DFT-PBEsol predicts that Bi2Ca2Sr3O2 (space group P-4m2, No. 115) has a directionally averaged hole effective mass (harmonic mean) of 0.165 m_0 and a max. Γ phonon freq. (computed cell) of 395.7 cm^-1.
DFT-PBEsol predicts that BeMg2Zn2Te5 (space group R3m) has a directionally averaged hole effective mass (harmonic mean) of 0.305 m_0, a Voigt–Reuss–Hill shear modulus of 17.51 GPa, a Hill Young's modulus EH of 46.45 GPa, an elastic stiffness coefficient c11 of 71.69 GPa and an elastic stiffness coefficient c12 of 30.28 GPa.
DFT (LDA) predicts that PtPdTe2O6 (space group P-1, No. 2) has a directionally averaged hole effective mass (harmonic mean) of 1.434 m_0.
DFT (LDA) predicts that Cs2KH6N3 (space group Cm) (remark: doubtful) has a directionally averaged hole effective mass (harmonic mean) of 3.399 m_0.
WC predicts that RbCsH2Cl4 (space group I422, No. 97) (remark: doubtful) has a directionally averaged hole effective mass (harmonic mean) of 4.000 m_0.
DFT-PBEsol gives In2Sc3YN6 (space group P3m1, No. 156) a directionally averaged hole effective mass (harmonic mean) of 0.408 m_0, a Voigt–Reuss–Hill shear modulus of 123.9 GPa, a Hill Young's modulus EH of 306.2 GPa, an elastic stiffness coefficient c11 of 374.3 GPa and an elastic stiffness coefficient c12 of 109.2 GPa.
vdW-DF2 predicts that B4N3P (space group Cm, No. 8) has a directionally averaged hole effective mass (harmonic mean) of 0.372 m_0.
rVV10 gives Bi4S4I3Cl (space group Cm, No. 8) (remark: doubtful) a directionally averaged hole effective mass (harmonic mean) of 1.339 m_0.
DFT-PBEsol gives Zn2Be2Te3Se (space group C2, No. 5) a directionally averaged hole effective mass (harmonic mean) of 0.266 m_0, a Voigt–Reuss–Hill shear modulus of 33.09 GPa, a Hill Young's modulus EH of 83.55 GPa, a max. Γ phonon freq. (computed cell) of 489.9 cm^-1, an energy of mixing ΔE_mix (reference states: BeZnTe2 and BeZnSe2, both in space group I-42d) of 14.22 meV atom⁻¹ and an isotropic Poisson ratio (VRH) of 0.263.
DFT (LDA) gives Y3O4I (space group P4/mmm, No. 123) a directionally averaged hole effective mass (harmonic mean) of 1.125 m_0.
DFT-HSE06 predicts that Sr4BaN2O2 (space group C2/m, No. 12) (remark: doubtful) has a directionally averaged hole effective mass (harmonic mean) of 1.857 m_0.
DFT-r2SCAN predicts that LaSrNS (space group R3m, No. 160) has a directionally averaged hole effective mass (harmonic mean) of 1.304 m_0.